Computed values

We ran PBEsol on an interstitial H atom (H_i) in GaSb-I (in the q = -1 charge state) (remark: from a small supercell, whose images affect the defect strongly) and found that its d(H–Ga) to the closest Ga atom is 1.66 angstrom, its 2nd to 4th shortest H–Ga interatomic distance is 2.68 angstrom, its d(H–Sb) for the 3 closest Sb atoms is 3.02 angstrom and its H–Sb distance (4th to 6th nearest Sb atoms) is 3.18 angstrom.